Simulation summary

InGaZnO$_{4}$ quenched into the amorphous state at 270 K ps⁻¹, O atom (bonded to 2 In and 1 Ga; 2.88 Å from the defect) at interstitial H (charge -1; as a hydroxyl; nearest metals In at 2.7 Å, In at 2.8 Å, Ga at 3.2 Å, In at 3.5 Å and Zn at 3.5 Å) by r²SCAN (remark: such values missed their lab check; a learned potential made the glass; it may ionize in a larger cell; metals trap two of the electrons, and in HSE06 such forms are almost never as stable as charge +1) => quadrupole coupling C_Q of ¹⁷O 4.79 MHz, field-gradient asymmetry η 0.69